Compound  Symmetry  Theory  Result
Tm₂Co₇B₃  P6/mmm  DFT (r2SCAN)  ⟨V_Bader⟩(Tm) 13.6 Å3; ⟨V_Bader⟩(Co) 11.9 Å3; ⟨V_Bader⟩(B) 8.2 Å3
C15H11CrNO3  P-1  r²SCAN+rVV10  ⟨V_Bader⟩(N) 15.8 Å3; ⟨V_Bader⟩(H) 5.8 Å3; ⟨V_Bader⟩(Cr) 9.0 Å3; ⟨V_Bader⟩(C) 10.4 Å3; ⟨V_Bader⟩(O) 19.0 Å3
C5H12AlN  P21/c  r²SCAN+rVV10  ⟨V_Bader⟩(N) 12.5 Å3; ⟨V_Bader⟩(H) 8.4 Å3; ⟨V_Bader⟩(Al) 5.5 Å3; ⟨V_Bader⟩(C) 8.0 Å3
C₂₄H₃₄N₂O₁₀  P-1  r²SCAN+rVV10  ⟨V_Bader⟩(C) 8.2 Å3; ⟨V_Bader⟩(H) 5.6 Å3; ⟨V_Bader⟩(O) 17.2 Å3; ⟨V_Bader⟩(N) 11.9 Å3
NH6PO4  I-42d  DFT (r2SCAN)  ⟨V_Bader⟩(N) 16.7 Å3; ⟨V_Bader⟩(H) 2.1 Å3; ⟨V_Bader⟩(P) 2.9 Å3; ⟨V_Bader⟩(O) 17.4 Å3
Zr₃Ni₄  R-3  DFT (r2SCAN)  ⟨V_Bader⟩(Zr) 13.7 Å3; ⟨V_Bader⟩(Ni) 16.7 Å3
V₃CrRu₄  Pmmm  DFT (r2SCAN)  ⟨V_Bader⟩(V) 9.2 Å3; ⟨V_Bader⟩(Cr) 10.1 Å3; ⟨V_Bader⟩(Ru) 17.4 Å3
Y₂ZnTe  R-3m  r²SCAN+rVV10  ⟨V_Bader⟩(Y) 17.7 Å3; ⟨V_Bader⟩(Zn) 34.3 Å3; ⟨V_Bader⟩(Te) 38.4 Å3
Pb3SBr4  P21/m  r²SCAN+rVV10  ⟨V_Bader⟩(Pb) 25.9 Å3; ⟨V_Bader⟩(S) 27.3 Å3; ⟨V_Bader⟩(Br) 35.9 Å3
Au3Zn13  Amm2  DFT (r2SCAN)  ⟨V_Bader⟩(Au) 20.5 Å3; ⟨V_Bader⟩(Zn) 13.4 Å3
KMgInI4  P21/m  r²SCAN+rVV10  ⟨V_Bader⟩(K) 23.5 Å3; ⟨V_Bader⟩(Mg) 6.9 Å3; ⟨V_Bader⟩(In) 32.7 Å3; ⟨V_Bader⟩(I) 55.6 Å3
ScMg₃Zr₂  C2/m  DFT (r2SCAN)  ⟨V_Bader⟩(Sc) 16.7 Å3; ⟨V_Bader⟩(Mg) 16.3 Å3; ⟨V_Bader⟩(Zr) 34.4 Å3
CsSbS₆  P2₁/c  r²SCAN+rVV10  ⟨V_Bader⟩(Cs) 38.3 Å3; ⟨V_Bader⟩(Sb) 25.4 Å3; ⟨V_Bader⟩(S) 27.4 Å3
MoCr₄Ga  F-43m  DFT (r2SCAN)  ⟨V_Bader⟩(Mo) 16.3 Å3; ⟨V_Bader⟩(Cr) 11.4 Å3; ⟨V_Bader⟩(Ga) 13.8 Å3
Sr2TaNb4O9  P4/mmm  DFT (r2SCAN)  ⟨V_Bader⟩(Sr) 16.9 Å3; ⟨V_Bader⟩(Ta) 9.6 Å3; ⟨V_Bader⟩(Nb) 12.3 Å3; ⟨V_Bader⟩(O) 12.7 Å3
Y₃RhSn₃Ge₂  P-62m  DFT (r2SCAN)  ⟨V_Bader⟩(Y) 16.8 Å3; ⟨V_Bader⟩(Rh) 21.7 Å3; ⟨V_Bader⟩(Sn) 25.3 Å3; ⟨V_Bader⟩(Ge) 27.7 Å3
Rb₃ThCl₇  Cm  r²SCAN+rVV10  ⟨V_Bader⟩(Rb) 28.3 Å3; ⟨V_Bader⟩(Th) 19.8 Å3; ⟨V_Bader⟩(Cl) 34.5 Å3
Co₃Ge₂  P-6m2  DFT (r2SCAN)  ⟨V_Bader⟩(Co) 11.4 Å3; ⟨V_Bader⟩(Ge) 15.0 Å3
Ba₂AuAl₄Ge₃  P-4m2  DFT (r2SCAN)  ⟨V_Bader⟩(Ba) 25.9 Å3; ⟨V_Bader⟩(Au) 31.7 Å3; ⟨V_Bader⟩(Al) 12.4 Å3; ⟨V_Bader⟩(Ge) 31.6 Å3
TaRuIrPt  Pmmm  DFT (r2SCAN)  ⟨V_Bader⟩(Ta) 11.6 Å3; ⟨V_Bader⟩(Ru) 14.4 Å3; ⟨V_Bader⟩(Ir) 16.7 Å3; ⟨V_Bader⟩(Pt) 16.8 Å3
Ca2InAl  P4/mmm  DFT (r2SCAN)  ⟨V_Bader⟩(Ca) 15.3 Å3; ⟨V_Bader⟩(In) 39.7 Å3; ⟨V_Bader⟩(Al) 37.6 Å3
Mg2IrCu  Fm-3m  DFT (r2SCAN)  ⟨V_Bader⟩(Mg) 5.2 Å3; ⟨V_Bader⟩(Ir) 31.0 Å3; ⟨V_Bader⟩(Cu) 17.9 Å3
eta-carbide Mo₆Fe₆C  -  DFT (r2SCAN)  ⟨V_Bader⟩(Mo) 14.9 Å3; ⟨V_Bader⟩(Fe) 11.4 Å3; ⟨V_Bader⟩(C) 9.6 Å3
NbIrSn  F-43m  DFT (r2SCAN)  ⟨V_Bader⟩(Nb) 15.1 Å3; ⟨V_Bader⟩(Ir) 24.6 Å3; ⟨V_Bader⟩(Sn) 20.0 Å3
Ta₆WRh  I4/mmm  DFT (r2SCAN)  ⟨V_Bader⟩(Ta) 16.4 Å3; ⟨V_Bader⟩(W) 19.3 Å3; ⟨V_Bader⟩(Rh) 19.1 Å3
ScGeTaO₆  P4₂nm  DFT (r2SCAN)  ⟨V_Bader⟩(Sc) 8.3 Å3; ⟨V_Bader⟩(Ge) 6.1 Å3; ⟨V_Bader⟩(Ta) 9.0 Å3; ⟨V_Bader⟩(O) 12.5 Å3
SrIrGe  P4/nmm  r²SCAN+rVV10  ⟨V_Bader⟩(Sr) 23.7 Å3; ⟨V_Bader⟩(Ir) 21.0 Å3; ⟨V_Bader⟩(Ge) 27.2 Å3
NbCoP  P2₁/m  DFT (r2SCAN)  ⟨V_Bader⟩(Nb) 12.6 Å3; ⟨V_Bader⟩(Co) 10.7 Å3; ⟨V_Bader⟩(P) 14.7 Å3
RbKTiO₃  P2₁/m  DFT (r2SCAN)  ⟨V_Bader⟩(Rb) 24.1 Å3; ⟨V_Bader⟩(K) 18.8 Å3; ⟨V_Bader⟩(Ti) 7.7 Å3; ⟨V_Bader⟩(O) 16.4 Å3
Sc2ZrAs3  Pnma  DFT (r2SCAN)  ⟨V_Bader⟩(Sc) 11.0 Å3; ⟨V_Bader⟩(Zr) 14.4 Å3; ⟨V_Bader⟩(As) 28.6 Å3
RbLi(NH₂)₂  Pnma  r²SCAN+rVV10  ⟨V_Bader⟩(Rb) 24.6 Å3; ⟨V_Bader⟩(Li) 3.2 Å3; ⟨V_Bader⟩(N) 18.8 Å3; ⟨V_Bader⟩(H) 4.2 Å3
ordered Sr₀.₂Ca₀.₈O  C2/m  DFT (r2SCAN)  ⟨V_Bader⟩(Sr) 16.0 Å3; ⟨V_Bader⟩(Ca) 11.9 Å3; ⟨V_Bader⟩(O) 16.2 Å3